## 2H-YCuO2, v_O center
r²SCAN with HSE06 band edges results
remark: further charges may be stable
full width at half maximum of the emission band at 300 K for electron capture at charge +1: 0.51 eV

## CuMnCrO4 (space group Imma), (011) surface, ending in Mn over Cu, from the bulk band edges
r2SCAN results
EA: 2.30 eV

## La3NiSi3(011) slab (space group Imm2), La-terminated, with Si and Si beneath
r2SCAN results
WF: 2.43 eV

## Y3Au3Bi4 (space group I-43d), Zr_Y center
HSE06 results
donor level (+/0) above Ev: 0.74 eV
donor level (+/0) below Ec: 0.00 eV

## Ga2SbSe4 (space group P4/nnc), v_Se center, growth conditions giving the lowest defect formation energy
r²SCAN+rVV10 with HSE06 band edges results
formation energy (EF = Eg/2): 1.94 eV

## K2Mg2AsP (space group P4mm), O on As's site
HSE06 results
donor level (+/0) above Ev: 1.74 eV
donor level (+/0) below Ec: 0.53 eV

## zinc diarsenide (ZnAs2) (space group P43212), C_As center, 8b (0.0 0.98 0.87), allowed μi giving the lowest defect E_form
r²SCAN with HSE06 band edges results
formation energy at the VBM for charge state 0: 3.31 eV
formation energy at the VBM for charge state -1: 3.36 eV

## 3C-carborundum, migration of the P_Si–v_Si pair, q = 0, unpaired electrons: 1
CCSD(T) embedded in RPA+ results
remark: The program warned of lost_moment; The region's orbitals weren't clearly set apart from the rest in both structures, so the two regions may not be alike; this method missed its lab check
ΔEm for three-dimensional migration: 5.31 eV